Calculated properties

According to r2SCAN+rVV10, Ti₂HfN₃Cl₃ in Pmmn has a K0 of 48 GPa.
According to r2SCAN+U, AlMoO₉P₂ in P4/ncc has a K0 of 33 GPa.
At the r2SCAN level, NiZnO₂ in I4₁/amd shows a K0 of 205 GPa.
According to r2SCAN, ordered Zr₁.₅Ti₁.₅PS₂ in P3m1 has a K0 of 139 GPa.
According to r2SCAN, YPd3S4 in Pm-3n (no spin) has a K0 of 116 GPa.
At the PBE level, ReVNaO₆ in F4̄3m shows a K0 of 181 GPa.
According to r2SCAN, In₂Ba₃P₄ in C2/c has a K0 of 44 GPa.
At the r2SCAN level, Pd₃Mg₂Y in P3̄m1 shows a K0 of 97 GPa.
At the r2SCAN+rVV10 level, Sc2GeF8 in Imm2 shows a K0 of 44 GPa.
According to r2SCAN, delafossite CuYO₂ in R3̄m has a K0 of 128 GPa.
According to r2SCAN+rVV10, KAuSe2 in P4/mbm has a K0 of 28 GPa.
According to r2SCAN+U, Cu2NiCrO4 in P2/m has a K0 of 162 GPa.
According to r2SCAN, Sn₄MoHf in F222 has a K0 of 100 GPa.
At the r2SCAN level, RuWB₂ in Pmc2₁ shows a K0 of 335 GPa.
At the PBE level, BiPd₂Mg in Fm3̄m shows a K0 of 94 GPa.
At the r2SCAN level, InY₃B in Pm3̄m shows a K0 of 62 GPa.